We ran TASK on calcium substituting for thallium in Tl₂PdHg₂Cl₈ [C2/m] (1 in 4) and found that its net magnetic moment of the simulation cell (spin only) is 0.988 μB. We ran r2SCAN meta-GGA on the (10-10) surface of Cd6Se5Te [P31m] (13.1 Å film) and found that its EA is 4.25 eV. When the (0 0 1) facet of bcc Ta (4.9 Å film) is calculated with HSEsol, the calculated bandgap energy is 0.00 eV. In the lab, bulk Ta (Im-3m) shows a band gap of 0 eV (a metal, no gap). We ran r²SCAN+rVV10 on SrY₂Ni₄Ga₂ [C2/m] and found that its density of electronic states g(E) within roughly 0.2 eV on either side of the Fermi level is 0.566 states/eV per atom. We ran DFT (PBEsol) on a neutral Nb vacancy (site 2 of 3) in Nb3WVC5 [R3m] (40-atom cell, from the pure elements) (remark: doubtful) and found that its defect formation enthalpy ΔHf is 4.76 eV. We ran rev-vdW-DF2 on a neutral Sn interstitial in MgSn3Zn2O6 [Pmm2] (24-atom cell, from the pure elements) and found that its defect formation enthalpy ΔHf is 2.56 eV. We ran HSE06 hybrid DFT on calcium substituting for magnesium in Mg₂AgAlS₄ [I4̄2m] (1 in 16) and found that its calculated max. energy gap near EF is 3.487 eV and its calculated highest occupied to lowest unoccupied eigenvalue gap is 3.487 eV. We ran r²SCAN+SOC on Pd₃Au₃Ag₃In₄Sn₂ [R3] (remark: doubtful: it includes the strain energy of another functional's geometry) and found that its E_mix (ref. PdAuAgSn₂ and PdAuAgIn₂, both P3m1) is -19.77 meV per atom. When the (1 1 0) facet of YRhPdIn [F4̄3m] (9.4 Å film) is calculated with r2SCAN meta-GGA, the density of electronic states g(E) within roughly 0.2 eV on either side of the Fermi level is 0.512 states/eV per atom. When Sc4CoPd2Zn [R-3m] is calculated with BEEF-vdW, the density of electronic states g(E) within roughly 0.4 eV on either side of the Fermi level is 0.709 states/eV per atom. When a neutral gallium-site vacancy (site 1 of 6) in ordered In₀.₂₅Ga₀.₇₅N [P3m1] (48-atom cell) is calculated with vdW-DF-C09 (remark: doubtful: the moment doesn't fit the electron count, so bands are partly filled on this k-mesh), the net magnetic moment of the simulation cell (spin only) is 2.834 μB and the maximum site-projected spin moment is 0.582 μB. We ran r2SCAN meta-GGA on a (110) thin film of Hf₅In₃ (about 11 Å thick ({100} on the underlying cubic axes), with Mg for the outermost In) and found that its density of electronic states g(E) within roughly 0.2 eV on either side of the Fermi level is 1.111 states/eV per atom.